First-principles data

the short-circuited Ag(111)/Pca2_1-Hf0.5Zr0.5O2(001)/Ag(111) heterostructure (8 cation planes thick, ordered alloy, fcc Ag strained to fit the film, abrupt single-domain model, polarization counted from cubic fluorite, polarized from bottom to top, with one O moved from the film's outermost layer into the electrode at the top interface, one per 79 Å², neutral cell) was studied in r2SCAN+rVV10 (remark: not checked against measurements), where its Bader electron transfer from the defect to the bottom electrode atoms equals -0.02, its number of electrons donated by the defect to the top electrode's own atoms (Bader analysis) equals -0.16, its Bader partial charge of the migrated O equals -1.04 e and its insertion depth of the moved O relative to the first metal plane of the electrode equals 1.01 Å.

Within r2SCAN+rVV10, a ferroelectric Pca2_1 ZrO2(001) film sandwiched between O-terminated IrO2(100) electrodes under short-circuit conditions (8 cation planes thick, rutile IrO2 strained to fit the film, single domain, polarization counted from cubic fluorite, polarized from bottom to top, with one O moved from the film's outermost layer into the electrode at the top interface, one per 80 Å², neutral cell) (remark: not checked against measurements; an electrode reconstructed; the film didn't stay uniform, so its phase and any polarization are only the starting ones) is found to have a Bader electron transfer from the defect to the bottom electrode atoms of 0.11, a number of electrons donated by the defect to the top electrode's own atoms (Bader analysis) of 0.34, a Bader partial charge of the migrated O of -0.40 e and an insertion depth of the moved O relative to the first metal plane of the electrode of 1.29 Å.